| Crystal | Method | Remark | Result |
|---|---|---|---|
| zirconium(0001)/scheelite-type lead tungstate (101) interface | r2SCAN+rVV10 with HSE06 band edges | the interface didn't stay intact | electron Schottky barrier 1.12 eV |
| orthorhombic copper antimony disulfide (001) with a cubic NdZn(100) overlayer | r2SCAN+rVV10 with HSE06 band edges | this method failed a lab check: a barrier's change between two metals on one substrate; 4f levels left out | electron Schottky barrier 0.57 eV; hole Schottky barrier 1.07 eV |
| Ag3In/SiGe(110) | r2SCAN with HSE06 band edges | this method failed its lab check | electron Schottky barrier 0.85 eV; hole Schottky barrier 0.18 eV |
| orthorhombic antimony trisulfide (100) with a cubic scandium trialuminide (100) overlayer | r2SCAN+rVV10 with HSE06 band edges | this method failed a lab check: a barrier's change between two metals on one substrate | electron Schottky barrier 0.74 eV; hole Schottky barrier 1.04 eV |
| monoclinic magnesium molybdate (110) with an orthorhombic dicobalt silicide (101) overlayer | r2SCAN+rVV10 with HSE06 band edges | this method failed a lab check: a barrier's change between two metals on one substrate | electron Schottky barrier 1.37 eV; hole Schottky barrier 3.75 eV |
| gallium/aluminum nitride (000-1) | r2SCAN with HSE06 band edges | this method failed its lab check | electron Schottky barrier 2.53 eV; hole Schottky barrier 3.07 eV |
| P-62m TaN(10-11) on P4/nmm WO3(001) | r2SCAN+rVV10 with HSE06 band edges | this method failed a lab check: a barrier's change between two metals on one substrate | electron Schottky barrier -0.88 eV; hole Schottky barrier 2.55 eV |
| Pd(111) on LaGaO3(100) (orthorhombic perovskite structure) | r2SCAN+rVV10 with HSE06 band edges | - | electron Schottky barrier 2.63 eV |